Simulation summary

1. reaction RuCp(CO)2* → RuCp(CO)* + CO* on Ru(10-11): r²SCAN+rVV10//rev-vdW-DF2 (remark: the same calculation in rev-vdW-DF2 missed its lab check) E<sub>a</sub> from the adsorbed reactant 0.18 eV
2. decomposition of surface-bound CH<sub>3</sub>CH<sub>2</sub>CHC to surface-bound CH<sub>3</sub>CHCHC and hydrogen adatom on Co(0001): r²SCAN+rVV10//rev-vdW-DF2 (remark: the same calculation in rev-vdW-DF2 missed its lab check) E<sub>a</sub> from the adsorbed reactant 0.74 eV
3. transfer of an hfac ligand from adsorbed IrO(hfac) to the Ir(211) surface to leave adsorbed IrO, hfac: hexafluoroacetylacetonate: RPBE//rev-vdW-DF2 (remark: the saddle is mainly another motion than the bond's breaking) E<sub>a</sub> from the adsorbed reactant 0.42 eV
4. *Al(C<sub>2</sub>H<sub>5</sub>)<sub>2</sub>F → *Al(C<sub>2</sub>H<sub>5</sub>)F + *C<sub>2</sub>H<sub>5</sub> on the Al-terminated (110) facet of Al<sub>3</sub>Ta: rev-vdW-DF2 (remark: this method missed its lab check; the top lies below the separated reactants or products) E<sub>a</sub> from the adsorbed reactant 0.05 eV, transition-state energy referenced to the vapor-phase reactant -1.69 eV
5. C<sub>2</sub>H<sub>6</sub>_ad → C<sub>2</sub>H<sub>5</sub>_ad + H_ad on IrSi (011) (Si-terminated, axes b < a < c): rev-vdW-DF2 (remark: this method missed its lab check) E<sub>a</sub> from the adsorbed reactant 0.99 eV, transition-state energy referenced to the vapor-phase reactant 0.74 eV
6. reaction CNH2* → NH2* + C* on N-terminated ε-TaN(10-11): rev-vdW-DF2 (remark: this method missed its lab check) E<sub>a</sub> from the adsorbed reactant 1.12 eV
7. surface reaction CH<sub>3</sub>N(ads) → CH<sub>2</sub>N(ads) + H(ads) on C49-TiSi<sub>2</sub>(021) with Si termination (lattice parameters a < c < b): r²SCAN+rVV10//rev-vdW-DF2 (remark: the same calculation in rev-vdW-DF2 missed its lab check) E<sub>a</sub> from the adsorbed reactant 0.95 eV
8. surface reaction cyclo[CCCHCHCH]* → CCHCHCHC* over the Al/Rh-terminated (110) plane of RhAl: optB88-vdW//rev-vdW-DF2 (remark: the same calculation in rev-vdW-DF2 missed its lab check) E<sub>a</sub> from the adsorbed reactant 0.88 eV
9. fragmentation of surface-bound SiClOH into surface-bound OH and SiCl on the silicon-terminated (10-11) face of MoSi<sub>2</sub> in its hexagonal form: r²SCAN+rVV10//rev-vdW-DF2 (remark: the same calculation in rev-vdW-DF2 missed its lab check) E<sub>a</sub> from the adsorbed reactant 0.24 eV
10. the reaction AlH(Cp)* → AlH* + (Cp)* on Al-terminated RuAl(100): r²SCAN+rVV10//rev-vdW-DF2 (remark: the same calculation in rev-vdW-DF2 missed its lab check; DFT didn't follow the whole path) E<sub>a</sub> from the adsorbed reactant 0.58 eV
11. reaction Si(CH3)(N(CH3)2)* → SiN(CH3)2* + CH3* on Mo(110): RPBE//rev-vdW-DF2 E<sub>a</sub> from the adsorbed reactant 0.82 eV
12. the reaction Al(CH3CH(CH2)CH3)Cl* → Al(CH3CH(CH2)CH3)* + Cl* on Al/Sc-terminated Al3Sc(111): optB88-vdW//rev-vdW-DF2 (remark: the same calculation in rev-vdW-DF2 missed its lab check) E<sub>a</sub> from the adsorbed reactant 0.17 eV
13. the reaction CpH* → (Cp)* + H* on Hf/N-terminated HfN(100): optB88-vdW//rev-vdW-DF2 (remark: the same calculation in rev-vdW-DF2 missed its lab check; the program warned about an electronic state) E<sub>a</sub> from the adsorbed reactant 0.81 eV, transition-state energy referenced to the vapor-phase reactant -1.11 eV
14. reaction Co(tmeda)* → Co(CH3N(CH3)CH2CHN(CH3)CH3)* + H* on Si-terminated CoSi2(111), tmeda: tetramethylethylenediamine: optB88-vdW//rev-vdW-DF2 (remark: the same calculation in rev-vdW-DF2 missed its lab check; the barrier may be too low, as DFT didn't follow the whole path) E<sub>a</sub> from the adsorbed reactant 1.01 eV
15. SiHBr<sub>3</sub>* → SiHBr<sub>2</sub>* + Br* on the Si-terminated TaSi<sub>2</sub>(10-12) surface: optB88-vdW//rev-vdW-DF2 (remark: the same calculation in rev-vdW-DF2 missed its lab check; a lower path, on which other bonds change too, may exist) E<sub>a</sub> from the adsorbed reactant 0.41 eV, transition-state energy referenced to the vapor-phase reactant -0.20 eV
16. reaction Cu(hfac)2* → Cu(CF3C(O)CC(CF3)O)(hfac)* + H* on Al-terminated θ-CuAl2(001) precovered with 3.8 C2H5 per nm², 1.83 nm² cell, hfac: hexafluoroacetylacetonate: RPBE//rev-vdW-DF2 (remark: the surface itself rearranges; the barrier may be too high, as the path starts above the reactants' lowest state; the layer rearranges into a higher form than its reference, and a lower one may exist; the reactant is unbound in this method, so this means little) E<sub>a</sub> from the adsorbed reactant 2.33 eV
17. the reaction CH3I* → CH3* + I* on Ni-terminated δ-Ni2Si(100) (axes b < a < c): rev-vdW-DF2 (remark: this method missed its lab check) E<sub>a</sub> from the adsorbed reactant 0.51 eV, transition-state energy referenced to the vapor-phase reactant -0.64 eV
18. the reaction AlH2* → AlH* + H* on Pt(111): rev-vdW-DF2 (remark: this method missed its lab check; a bond is so stretched that an adsorbate may be little more than its pieces) E<sub>a</sub> from the adsorbed reactant 0.04 eV
19. reaction Mo(N(CH3)2)4(NH2)* → Mo(HN(CH3)2)(N(CH3)2)3(NH)* on Mo/N-terminated β-Mo2N(001): rev-vdW-DF2 (remark: this method missed its lab check) E<sub>a</sub> from the adsorbed reactant 1.19 eV
20. decomposition of chemisorbed or physisorbed CH<sub>3</sub>NCCH to surface-bound CH<sub>2</sub>NCCH and H on Al/Co-terminated CoAl(110): rev-vdW-DF2 (remark: this method missed its lab check) E<sub>a</sub> from the adsorbed reactant 0.73 eV
21. the reaction RhCl2* → RhCl* + Cl* on Rh(211) precovered with 3.7 Cl per nm², 1.07 nm² cell: optB88-vdW//rev-vdW-DF2 (remark: the same calculation in rev-vdW-DF2 missed its lab check on clean surfaces' barriers) E<sub>a</sub> from the adsorbed reactant 0.34 eV, transition-state energy relative to the separately adsorbed products 0.32 eV, ΔE<sub>a</sub>,app (covered − clean), with gas-phase reference states 0.69 eV
22. decomposition of surface-bound CH<sub>2</sub>NH<sub>2</sub> to surface-bound CHNH<sub>2</sub> and hydrogen adatom on Ni(111): optB88-vdW//rev-vdW-DF2 (remark: the same calculation in rev-vdW-DF2 missed its lab check) E<sub>a</sub> from the adsorbed reactant 0.69 eV
23. the reaction Al(CH3CH(CH3)O)I2* → AlI2* + CH3CH(CH3)O* on Al-terminated Al3Ti(110): rev-vdW-DF2 (remark: this method missed its lab check) E<sub>a</sub> from the adsorbed reactant 0.80 eV, transition-state energy referenced to the vapor-phase reactant -2.13 eV
24. reaction PtCl(CO)* → PtCl* + CO* on Si-terminated PtSi(011) (axes b < a < c): r²SCAN+rVV10//rev-vdW-DF2 (remark: the same calculation in rev-vdW-DF2 missed its lab check) E<sub>a</sub> from the adsorbed reactant 1.48 eV